Calculated properties

compound & symmetry & system & method & remark & result \\
\hline
monoclinic ordered Hf$_{0.5}$Zr$_{0.5}$O$_{2}$ & P2$_{1}$, no. 4 & La incorporated on the Hf sublattice, alloy with ordered site occupancies & r2SCAN with HSE06 band edges & a further charge may be stable; this method missed its lab check & highest stable charge q 1 e; q$_{min}$ (lowest stable charge state) -1 e \\
unsupported (100) nanosheet comprising 6 cationic layers of m-ZrO$_{2}$ (P21/c) & - & 1 × (O → NH) per face per cell, cell area 28 Å² & r2SCAN+rVV10 & not checked against measurements; sensitive to the arrangement of H; the k-mesh can miss a band edge & two-surface average ionization energy (IE) 6.20 eV; electron affinity referenced to the mean vacuum level of the two surfaces 2.10 eV; theoretical electronic band gap (counting any surface states) 4.09 eV \\
wurtzite GaN & P63mc & Fe on Ga's site next to a vacancy of Ga, charge -3, spin 5/2, about C1 symmetry, nucleus: Ga with 4 N at 1.93 to 1.96 Å, 3.18 Å from the atom with the most spin & HSE06 & - & ⁶⁹Ga quadrupole coupling constant -8.04 MHz; asymmetry parameter of the electric-field-gradient (EFG) tensor 0.60; site spin magnetisation (Voronoi-cell integration) 0.008 electrons; s-orbital spin population in the atom's PAW sphere 0.002 electrons; net p-electron spin within the atom's projector augmented-wave sphere 0.004 electrons; N$_{d}$↑ − N$_{d}$↓ in the atom's PAW sphere 0.003 electrons \\
theta-aluminum(III) oxide & - & oxygen–aluminum divacancy, charge +2, spin 3/2, on the Al site with 4 O at a mean 1.77 Å and the O site with 3 Al at a mean 1.83 Å, about Cs symmetry, nucleus: Al with 6 O at 1.85 to 1.93 Å, part of the defect, 3.52 Å from the atom with the most spin & DD-PBE0 on HSE06 geometries & the ground state is unsure; the isotropic part lacks core polarization & isotropic ²⁷Al HFCC -22.9 MHz; ²⁷Al anisotropic hyperfine constant b (A∥ = a + 2b) 0.51 MHz \\
SiCl$_{3}$OCH(CH$_{3}$)$_{2}$ on the Si/Ti-terminated C54 TiSi$_{2}$(131) surface (a < b < c setting) & - & - & rev-vdW-DF2 & this method missed its lab check on binding energies & ΔG of adsorption at 200 °C and a pressure of 10 Pa, harmonic adsorbate model 0.20 eV; ΔG of adsorption at 300 °C and a pressure of 10 Pa, harmonic adsorbate model 0.48 eV; ΔG of adsorption at 400 °C and a pressure of 10 Pa, harmonic adsorbate model 0.76 eV \\
the gas-phase reaction PH2(SiH3) → PH + SiH4 & - & - & r2SCAN-D4//PBE0-D3(BJ) & not checked against measurements & enthalpy change of the reaction at 298 K 234.5 kJ mol⁻¹ \\
reaction SnCl(OH)$_{3}$(g) → Sn(OH)$_{3}$(g) + Cl(g) & - & - & PBE0-D3(BJ)//ωB97X-D3(BJ) & not checked against measurements & 0 K bond dissociation energy 3.67 eV \\
amorphous In$_{2}$O$_{3}$ (a-In$_{2}$O$_{3}$) & - & O atom (bonded to 3 In; 3.67 Å from the defect) at interstitial H (charge -1; as a hydroxyl; nearest metals In at 2.5 Å, In at 2.5 Å, In at 2.6 Å, In at 2.8 Å and In at 2.8 Å) & r2SCAN & such values missed their lab check; a learned potential made the glass; it may ionize in a larger cell; metals trap two of the electrons, and in HSE06 such forms are almost never as stable as charge +1; includes a lasting rearrangement of the glass & NQCC C_Q for ¹⁷O 4.83 MHz; EFG tensor asymmetry 0.45 \\
reaction SnF(OH)(g) + e⁻ → SnF⁻(g) + OH(g) & - & - & r2SCAN-D4//ωB97X-D3(BJ) & not checked against measurements & thermodynamic threshold energy at 0 K 2.85 eV \\
gas-phase abstraction Mo((CH3)3CN)2(N(CH3)2)2 + H → Mo(CH3C(CH2)(CH3)N)((CH3)3CN)(N(CH3)2)2 + H2 & - & - & r2SCAN-D4//ωB97X-D3(BJ) & the same calculation in ωB97M-V missed its lab check on activation energies & ΔH‡(298 K) relative to separated reactants on the doublet surface 8.8 kJ mol⁻¹ \\
amorphous InGaZnO$_{4}$ (a-InGaZnO$_{4}$) & - & O atom (neighbours Zn at 1.89 Å (which has 4 O), In at 2.14 Å (6 O), Zn at 2.20 Å (5 O), In at 2.21 Å (6 O)), pristine, quenched model 3 & HSE06 ΔSCF on r2SCAN geometries & not checked against measurements; a learned potential made the glass & O 1s core-level binding energy shift relative to the O average in the defect-free film -0.70 eV \\
amorphous indium-gallium oxide (1:5 In:Ga) & - & O atom (bonded to 1 In and 2 Ga; 3.27 Å from the defect) at an O vacancy (charge +2; the missing O was bonded to 4 Ga; nearest metals Ga at 2.2 Å, Ga at 2.2 Å, Ga at 2.5 Å, Ga at 2.7 Å and Ga at 3.5 Å) & r2SCAN & such values missed their lab check; a learned potential made the glass; the sign means little, as η is near 1 & NQCC C_Q for ¹⁷O -3.94 MHz; EFG tensor asymmetry 1 \\
the gas-phase dissociative electron attachment e⁻ + SiFCl2 → SiCl2⁻ + F & - & - & B2GP-PLYP-D3(BJ)//ωB97X-D3(BJ) & not checked against measurements & thermodynamic threshold energy at 0 K 3.48 eV \\
tetragonal (P42/nmc) Hf0.5Zr0.5O2 with Ti on 6.25% of the cation sites & - & clamped to the polar phase's (001) plane at -3% biaxial strain, in its own lowest orientation, one quasi-random Hf15Zr15Ti2O64 cell & r2SCAN & the same calculation in r2SCAN+rVV10 missed its lab check; the tetragonal cell is distorted, and is tetragonal only on average & ⟨ε^S⟩, static relative permittivity 32.0; through-thickness static dielectric constant κ at constant strain, for a film with its fourfold axis along the normal 18.3; minimum principal value of the static relative permittivity tensor at fixed strain 18.2; intermediate principal value of the clamped static dielectric tensor 34.6; largest principal static ε$_{r}$ at constant strain 43.1 \\
Yb-substituted polar orthorhombic ZrO$_{2}$ with Yb on 18.8% of cation sites and 4.69% of the O sites vacant to compensate it & - & fully relaxed (zero stress), one Zr$_{26}$Yb$_{6}$O$_{61}$ SQS realization, single ferroelectric domain, Voigt axes 1 ∥ long lattice vector and 3 ∥ P counted from fluorite & PBEsol & not checked against measurements; the polar phase is strongly distorted & piezoelectric constant e$_{31}$ 0.83 C/m²; piezoelectric constant e$_{32}$ -0.63 C/m²; piezoelectric constant e$_{15}$ 0.23 C/m²; piezoelectric constant e$_{24}$ 0.59 C/m² \\
tetragonal niobium trialuminide (NbAl$_{3}$) & I4/mmm, no. 139 & (110) surface plane, outer planes as cut: AlNb/Al2/AlNb/Al2 at depths of 0.0/1.4/2.7/4.1 Å, axes: 3.8 × 3.8 × 8.6 Å & optB88-vdW//rev-vdW-DF2 & not checked against measurements & surface formation energy (at mid-range chemical potentials) 2.56 J/m2 \\